Formula  Symmetry  Theory  Result
Ni2O3H3Cl  R-3m  r2SCAN+U  Cl 3p PDOS per atom integrated over occupied states 5.6; chlorine 3p band centre (filled states only, valence band top at zero) -3.20 eV
Ta2CrCa2O8  P-1  r2SCAN+U  Cr 3d PDOS per atom integrated over occupied states 4.3; chromium 3d band centre (filled states only, valence band top at zero) -1.27 eV; Ta 5d PDOS per atom integrated over occupied states 2.4; tantalum 5d band centre (filled states only, valence band top at zero) -5.48 eV; O 2p PDOS per atom integrated over occupied states 5.0; oxygen 2p band centre (filled states only, valence band top at zero) -4.13 eV
NiPbTl2O6  C2  r2SCAN+U  Tl 6s PDOS per atom integrated over occupied states 0.9; Tl 6s-band center vs. EF (occupied states) -5.53 eV; Tl 6p PDOS per atom integrated over occupied states 0.7; Tl 6p-band center vs. EF (occupied states) -3.18 eV; Pb 6s PDOS per atom integrated over occupied states 0.9; Pb 6s-band center vs. EF (occupied states) -7.35 eV
Ba3In2Si4  C2/m  DFT-r2SCAN  Ba 5p PDOS per atom integrated over occupied states 5.9; Ba 5p-band center vs. EF (occupied states) -13.83 eV; In 5s PDOS per atom integrated over occupied states 1.1; In 5s-band center vs. EF (occupied states) -6.13 eV; In 5p PDOS per atom integrated over occupied states 2.2; In 5p-band center vs. EF (occupied states) -3.62 eV